Computed values

[ωB97X-D3(BJ)] gas-phase ligand exchange MoCp2Cl2 + AlH3 → MoHCpCl2 + AlH2Cp: entropy of the singlet transition state for step 2 of 2 relative to the separated reactants at 298 K and 1 bar = -165.9 J/(mol K), ΔZPE‡ relative to separated reactants (singlet path, step 2 of 2) = 13.3 kJ mol⁻¹
[ωB97X-D3(BJ)] gas-phase Ir(hfac)(CO)₂ + HI ⟶ IrI(CO)₂ + Hhfac, Hhfac: hexafluoroacetylacetone (enol), hfac: hexafluoroacetylacetonate: entropy of the singlet transition state for step 2 of 2 relative to the separated reactants at 298 K and 1 bar = -145.6 J/(mol K), ΔZPE‡ relative to separated reactants (singlet path, step 2 of 2) = 5.2 kJ mol⁻¹
[ωB97X-D3(BJ)] the gas-phase ligand exchange Pt(CH2CHCH2)2 + BH3 → PtH(CH2CHCH2) + BH2CH2CHCH2: entropy of the singlet transition state for step 1 of 2 relative to the separated reactants at 298 K and 1 bar = -141.9 J/(mol K), ΔZPE‡ relative to separated reactants (singlet path, step 1 of 2) = 9.0 kJ mol⁻¹
[ωB97X-D3(BJ)] gas-phase addition of BCl₃ to MoOCl₃ to form Mo(BCl₂O)Cl₄: transition-state entropy at 298 K and 1 bar (relative to the separated reactants, doublet path, step 2 of 2) = -188.3 J/(mol K), zero-point contribution to the transition-state enthalpy (relative to the separated reactants, doublet path, step 2 of 2) = 2.8 kJ/mol
[ωB97X-D3(BJ)] the gas-phase ligand exchange Ni(Me-amd)2 + BH3 → NiH(Me-amd) + BH2N(C(CH3)(NCH3))(CH3), Me-amd: N,N'-dimethylacetamidinate (remark: spin-contaminated): entropy of the singlet transition state for step 2 of 2 relative to the separated reactants at 298 K and 1 bar = -159.4 J/(mol K), ΔZPE‡ relative to separated reactants (singlet path, step 2 of 2) = 14.4 kJ mol⁻¹